DFT results

When a two-dimensional structure of MoSSe is calculated with r2SCAN, the a is 3.250 Å, the b-axis lattice constant is 5.625 Å, the mean nearest-neighbour distance is 2.445 Å, the thickness excluding van der Waals radii is 3.345 Å, the distance from selenium to the closest atom in its first coordination shell is 2.527 Å and the maximum distance from Se to its first-shell neighbors is 2.535 Å.